DFT results

the reaction Ta(N(CH3)2)2* → Ta(CH3NCH2)(N(CH3)2)* + H* on Si-terminated TaSi2(10-12) was studied in harmonic transition-state theory on rev-vdW-DF2 (remark: this method missed its lab check on barriers; the barrier may be too low, as DFT didn't follow the whole path), where its log10 of the forward rate constant in s⁻¹ at 200 °C equals 1.2, its log10 of the forward rate constant in s⁻¹ at 300 °C equals 3.1, its log10 of the forward rate constant in s⁻¹ at 400 °C equals 4.5 and its lg(k_rev/s⁻¹) at 300 °C, site-normalised, unit coverages equals 3.0.